{"compound": "ordered SrZnGe₀.₅Sn₀.₅", "space_group": "P-6m2, #187", "system": "Al at the Ge position, sublattice concentration 1/4", "method": "PBEsol", "DOS near EF (about ±0.4 eV) [states/eV per atom]": 0.317}
{"compound": "CaCu₂AlS₄", "space_group": "I-42m, #121", "system": "neutral Al vacancy, 32 atoms per supercell", "method": "r2SCAN+D3(BJ)-ATM", "DOS near EF (about ±0.4 eV) [states/eV per atom]": 0.464}
{"compound": "Zr3Ti3GaBiSb", "space_group": "P-6", "method": "LDA", "DOS near EF (about ±0.4 eV) [states/eV per atom]": 0.634}
{"compound": "AgGa₆Sn", "space_group": "P4/mmm, #123", "system": "neutral Sn vacancy, 32 atoms per supercell", "method": "PBEsol+D3(BJ)", "DOS near EF (about ±0.4 eV) [states/eV per atom]": 0.398}
{"compound": "La2Pd4AuSb3", "space_group": "C222", "system": "Pt substituting for Pd (site 2 of 3), 1 in 12", "method": "PBEsol", "DOS near EF (about ±0.4 eV) [states/eV per atom]": 0.467}
{"compound": "Ta₂WMo₂", "space_group": "Fmm2, #42", "system": "neutral Ta vacancy (next to 4 Mo and 4 Ta), 35 atoms per supercell", "method": "r2SCAN+SOC", "DOS near EF (about ±0.4 eV) [states/eV per atom]": 0.648}
{"compound": "TaW₃S₂Se₆", "space_group": "Pm, #6", "system": "neutral antisite Se on the W sublattice (site 2 of 3), 24 atoms per supercell", "method": "OFR2", "DOS near EF (about ±0.4 eV) [states/eV per atom]": 0.190}
{"compound": "CaMg₃Zn₈", "space_group": "Cm, #8", "system": "Cd at the Mg position (next to 3 Ca, 1 Mg and 12 Zn), sublattice concentration 1/9", "method": "r2SCAN+SOC", "DOS near EF (about ±0.4 eV) [states/eV per atom]": 0.285}
{"compound": "CaIrGa4", "space_group": "Pmma", "method": "r2SCAN+SOC", "DOS near EF (about ±0.4 eV) [states/eV per atom]": 0.246}
{"compound": "Cu6BiO8", "space_group": "Fm-3m", "system": "neutral Bi interstitial, 30-atom cell", "method": "LDA", "DOS near EF (about ±0.4 eV) [states/eV per atom]": 0.661}
{"compound": "HfTa₂N", "space_group": "P4/nmm, #129", "system": "Sn at the Hf position, sublattice concentration 1/8", "method": "r2SCAN", "DOS near EF (about ±0.4 eV) [states/eV per atom]": 0.649}
{"compound": "Ba2CoZnN", "space_group": "P4/mmm", "system": "Fe substituting for Zn, 1 in 6", "method": "PBEsol", "DOS near EF (about ±0.4 eV) [states/eV per atom]": 0.691, "spin polarization near the Fermi level [%]": -13.81, "largest on-site spin moment [μ_B]": 2.574}
{"compound": "Chevrel-phase SrMo₆Se₈", "system": "Cl at the Se position (3-fold site), sublattice concentration 1/16", "method": "r2SCAN", "DOS near EF (about ±0.4 eV) [states/eV per atom]": 0.361}
{"compound": "Cu2SiTe4", "space_group": "P-42m", "system": "Al substituting for Cu, 1 in 8", "method": "BEEF-vdW", "DOS near EF (about ±0.4 eV) [states/eV per atom]": 0.598}
{"compound": "Hf₂Zr₂Ti₃N₇", "space_group": "R3m, #160", "method": "OFR2", "DOS near EF (about ±0.4 eV) [states/eV per atom]": 0.370}
{"compound": "Ca₃ZnN", "space_group": "Pm-3m, #221", "system": "S at the N position, sublattice concentration 1/8", "method": "LDA", "DOS near EF (about ±0.4 eV) [states/eV per atom]": 0.682}
{"compound": "D022 NbAl₃", "space_group": "I4/mmm, #139", "system": "La at the Nb position, sublattice concentration 1/9", "method": "AM05", "DOS near EF (about ±0.4 eV) [states/eV per atom]": 0.239}
{"compound": "Sr₂CaCu₂", "space_group": "P4/mbm, #127", "system": "Y at the Ca position, sublattice concentration 1/6", "method": "N12", "DOS near EF (about ±0.4 eV) [states/eV per atom]": 0.682}
{"compound": "Sc4IrZn3", "space_group": "P4/mmm", "system": "neutral Zn vacancy (site 1 of 3), 32-atom cell", "method": "r2SCAN", "DOS near EF (about ±0.4 eV) [states/eV per atom]": 0.600}
{"compound": "MnAl12", "space_group": "Im-3", "system": "In substituting for Al, 1 in 24", "method": "LDA", "DOS near EF (about ±0.4 eV) [states/eV per atom]": 0.315}
{"compound": "Au3Cu12Zn11Ag", "space_group": "Fmm2", "method": "r2SCAN", "remark": "doubtful", "DOS near EF (about ±0.4 eV) [states/eV per atom]": 0.288}
{"compound": "cubic TiAl₃", "system": "Ni at the Al position, sublattice concentration 1/24", "method": "HSE06", "DOS near EF (about ±0.4 eV) [states/eV per atom]": 0.370}
{"compound": "Ir₈Co", "space_group": "I4/mmm, #139", "system": "neutral antisite Co on the Ir sublattice (next to 2 Co and 10 Ir), 27 atoms per supercell", "method": "PBEsol", "DOS near EF (about ±0.4 eV) [states/eV per atom]": 1.103, "spin polarization near the Fermi level [%]": 2.28, "largest on-site spin moment [μ_B]": 1.062}
{"compound": "MnWB₄", "space_group": "P2₁/m, #11", "method": "r2SCAN", "DOS near EF (about ±0.4 eV) [states/eV per atom]": 0.309, "spin polarization near the Fermi level [%]": 23.24, "largest on-site spin moment [μ_B]": 2.902}